scalar-relativistic r2SCAN run on single gas-phase pair of neutral Lu atoms, lowest electronic state found finished: highest occupied molecular orbital energy at a separation of 0.4 Å = -2.96 eV, highest occupied molecular orbital energy at a separation of 0.45 Å = -2.56 eV, highest occupied molecular orbital energy at a separation of 0.5 Å = -4.93 eV, highest occupied molecular orbital energy at a separation of 0.6 Å = -5.98 eV, highest occupied molecular orbital energy at a separation of 0.7 Å = -5.03 eV, highest occupied molecular orbital energy at a separation of 0.8 Å = -4.59 eV